the reaction 3 MoO2F2(g) + 2 CH3CH2I(g) → Mo(s) + 2 MoOF3(g) + 4 CO(g) + 5 H2(g) + 2 I(g) was studied in ωB97M-V with measured sublimation enthalpies (remark: this method missed its lab check), where its reaction enthalpy at 298 K equals 7.32 eV. Within ωB97M(2) with measured sublimation enthalpies and rev-vdW-DF2's formation energy of the solid, the reaction NbCp(CO)4(g) + 2/3 Si3H8(g) → NbSi2(s) + 5/3 CH3CCH(g) + 4 CO(g) + 11/6 H2(g) (remark: the same calculation in ωB97M-V missed its lab check) is found to have a reaction enthalpy at 298 K of 2.17 eV. Within ωB97M(2) with measured sublimation enthalpies, the reaction Ru(CH2CHCHCH2)(CO)3(g) + 11/2 O2(g) → Ru(s) + 4 CO2(g) + 3 CO(g) + 3 H2O(g) (remark: the same calculation in ωB97M-V missed its lab check) is found to have a reaction enthalpy at 298 K of -22.36 eV. the reaction Ti(CH3)Cl3(g) + 7/2 SiH4(g) → TiSi2(s) + 3/2 SiCl2(g) + 13/2 H2(g) + CH4(g) was studied in ωB97M(2) with measured sublimation enthalpies and rev-vdW-DF2's formation energy of the solid (remark: the same calculation in ωB97M-V missed its lab check), where its reaction enthalpy at 298 K equals 0.29 eV.